First-principles data

Task: estimate the DFT-r2SCAN result for a lead-on-platinum substitution (next to 6 Bi) in Pt2Bi3Te (P-3) (1-in-12 replacement).
Answer: density of states within about 0.4 eV of the Fermi level 0.439 states/eV per atom

Q: What does WC give for CaPtAs (P-6m2)?
A: The density of states within about 0.4 eV of the Fermi level is 0.442 states/eV per atom.

Q: What does DFT-PBEsol give for Zr4V2C3N3 (P3m1)?
A: The density of states within about 0.4 eV of the Fermi level is 0.460 states/eV per atom and the largest spin moment on one atom is 0.000 μB.

Task: estimate the DFT-PBEsol result for Ti substituting for Pd in delta-Pd2Al3 (P-3m1) (1 in 18).
Answer: density of states within about 0.4 eV of the Fermi level 0.321 states/eV per atom

Task: estimate the DFT-PBEsol result for a neutral Sr interstitial in Sr2IrPt3Ge4 (P-4m2) (30-atom cell).
Answer: density of states within about 0.4 eV of the Fermi level 0.410 states/eV per atom

Task: estimate the DFT (LDA) result for SnSi5 (Cmc21).
Answer: density of states within about 0.4 eV of the Fermi level 0.078 states/eV per atom

Q: What does DFT-HSE06 give for SrMg2Pd (Cmcm)?
A: The density of states within about 0.4 eV of the Fermi level is 0.471 states/eV per atom.

Task: estimate the r2SCAN+SOC result for a platinum-on-silver substitution in AuAgIn4 (P4/mmm) (1-in-4 replacement).
Answer: density of states within about 0.4 eV of the Fermi level 0.325 states/eV per atom

Task: estimate the DFT-r2SCAN result for neutral gold on the aluminum site in Hf3Au2CuAl3 (P31m) (27-atom supercell).
Answer: density of states within about 0.4 eV of the Fermi level 0.343 states/eV per atom

Q: What does AM05 give for a neutral antimony vacancy (site 3 of 3) in Sr2CaPd3Sb4 (P-4m2) (30-atom supercell)?
A: The density of states within about 0.4 eV of the Fermi level is 0.442 states/eV per atom.

Task: estimate the vdW-DF2 result for Ca2MgPt4Ge3 (C222).
Answer: density of states within about 0.4 eV of the Fermi level 0.504 states/eV per atom

Task: estimate the TASK result for a neutral magnesium vacancy (next to 4 Mg, 8 Rh and 2 Si) in Mg2Rh3Si (Cmmm) (36-atom supercell).
Answer: density of states within about 0.4 eV of the Fermi level 0.278 states/eV per atom

Task: estimate the DFT-r2SCAN result for a neutral aluminum vacancy in LaZn2Al2 (I4/mmm) (25-atom supercell).
Answer: density of states within about 0.4 eV of the Fermi level 0.358 states/eV per atom

Q: What does MS-B86bl give for Cu3Sn (P63/mmc)?
A: The density of states within about 0.4 eV of the Fermi level is 0.257 states/eV per atom.

Q: What does DFT-r2SCAN give for a lithium-on-iron substitution in alpha′-CoFe (1-in-16 replacement)?
A: The density of states within about 0.4 eV of the Fermi level is 0.287 states/eV per atom, the spin polarisation near the Fermi level is -3.42 %, the net spin moment of the cell is 72.06 μB and the largest spin moment on one atom is 3.061 μB.

Task: estimate the r2SCAN+SOC result for Na substituting for Sr (8-fold site) in Sr3PdP4 (Immm) (1 in 12).
Answer: density of states within about 0.4 eV of the Fermi level 0.273 states/eV per atom

Task: estimate the r2SCAN+D3(BJ) result for ordered Ta0.5Nb0.5WS4 (P-6m2).
Answer: density of states within about 0.4 eV of the Fermi level 0.345 states/eV per atom

Task: estimate the DFT-HSE06 result for a beryllium-on-aluminum substitution in 211 MAX phase Ta2AlC (1-in-8 replacement).
Answer: density of states within about 0.4 eV of the Fermi level 0.251 states/eV per atom

Q: What does DFT-HSE06 give for Pt4PdNi3Ge8 (Cm)?
A: The density of states within about 0.4 eV of the Fermi level is 0.214 states/eV per atom.

Q: What does DFT-HSE06 give for Ta2NbAl9 (I4/mmm)?
A: The density of states within about 0.4 eV of the Fermi level is 0.122 states/eV per atom.

Q: What does PBEsol+SOC give for FeCoSi (Pnma)?
A: The density of states within about 0.4 eV of the Fermi level is 1.126 states/eV per atom, the largest spin moment on one atom is 1.500 μB and the largest orbital moment on one atom, in size is 0.044 μB.

Task: estimate the r2SCAN+rVV10+SOC result for Zn substituting for Ag in Pt2AgB (P21/m) (1 in 8).
Answer: density of states within about 0.4 eV of the Fermi level 0.255 states/eV per atom

Task: estimate the DFT-PBEsol result for neutral germanium on the palladium site in SrPdRhGe2 (I-4m2) (25-atom supercell).
Answer: density of states within about 0.4 eV of the Fermi level 0.526 states/eV per atom

Task: estimate the DFT-r2SCAN result for Ba2VSeS3 (P21).
Answer: density of states within about 0.4 eV of the Fermi level 0.261 states/eV per atom, spin polarisation near the Fermi level 99.29 %, largest spin moment on one atom 0.999 μB and energy of mixing from Ba2VS4 and Ba2VSe4 in the P21/m structure 10.33 meV/atom